At the one-shot HSE06 on r2SCAN+rVV10 orbitals and geometries level, a free-standing (110) film of 8 cation layers cut from polar orthorhombic (Pca21) HfO2 (polar axis c, with 1 × (O added as a peroxide) on each face per 36 Å² cell) (remark: not checked against measurements; the k-mesh can miss a band edge) shows an Eea relative to the bulk conduction-band edge (mean of both sides) of 1.92 eV.
According to r2SCAN+rVV10//rev-vdW-DF2, chlorine transfer to the surface (MoCl5* → MoCl4* + Cl*) on tetragonal MoSi2(112) with Si termination and an initial Cl adatom density of 4.8 nm⁻² (periodic surface cell of 1.24 square nanometres) (remark: the same calculation in rev-vdW-DF2 missed its lab check on clean surfaces' barriers; the surface itself rearranges; the layer rearranges into a higher form than its reference, and a lower one may exist; it may split as it lands) has a transition-state energy relative to the adsorbed reactant of 0.58 eV.
According to transition-state theory on r2SCAN+rVV10, a single Ag adatom on Mo(110) under 1.5% of biaxial compression (remark: not checked against measurements) has a jump rate per path along the easiest diffusion direction at 25 °C of 6.2e+08 s⁻¹, a jump rate per path along the easiest diffusion direction at 100 °C of 2.6e+09 s⁻¹, a jump rate per path along the easiest diffusion direction at 250 °C of 1.3e+10 s⁻¹ and a jump rate per path along the easiest diffusion direction at 400 °C of 3.1e+10 s⁻¹.
At the r2SCAN+rVV10 level, tetragonal (P42/nmc) HfO2 with La on 6.25% of the cation sites and H on 3.12% of the anion sites (stress-free, one quasi-random Hf30La2O62H2 cell) (remark: the tetragonal cell is distorted, and is tetragonal only on average) shows a Q_Bader(La), mean of 2.15 e, a Q_Bader(Hf), mean of 2.73 e, a Q_Bader(O), mean of -1.37 e and a Q_Bader(H), mean of -0.61 e.